Calculated properties

a free-standing (100) film of 6 cation layers cut from polar orthorhombic (Pca21) ZrO2, polar axis c, 1×2 cell, bare, doped with 2 Dy for Zr and 1 O vacancy per 51 Å² cell, dopants in the middle layers
functional: PBEsol on r2SCAN+rVV10 geometries
remark: not checked against measurements; the doped film is only metastable; includes a rearrangement of a face
solution energy per Dy, taking up bixbyite Dy2O3 and giving off monoclinic ZrO2: 0.515 eV per Dy
magnitude of the dopant-induced change in the vacuum potential step across the slab: 0.29 eV

freestanding Hf0.5Zr0.5O2 membrane with (001) faces and 6 cation layers, derived from the polar oIII polymorph (Pca2_1), polar axis c, Hf and Zr in alternate planes, 1×2 cell, with 2 × (OH⁻ added on the positive face and H⁺ added on the negative face), doped with 2 Dy for Hf and 1 O vacancy per 53 Å² cell, dopants in the middle layers
functional: one-shot HSE06 on r2SCAN+rVV10 orbitals and geometries
remark: not checked against measurements; includes the doped film's leaving its phase; includes a move of the O vacancy to the surface
solution energy per Dy, taking up bixbyite Dy2O3 and giving off monoclinic HfO2: -0.582 eV per Dy